Crystal  Space group  Functional  Remark  θD from elastic constants [K]
Fe3RuPt4  I4/mmm, no. 139  MACE-MPA-0 (machine-learned potential)  not the ground state  368.8
RbSr2TaO5  Immm, no. 71  PBEsol  -  393.3
AlPtNiZn  I-4m2, no. 119  PBEsol  -  355.4
NaInS2  R3m, no. 160  PBEsol  -  290.0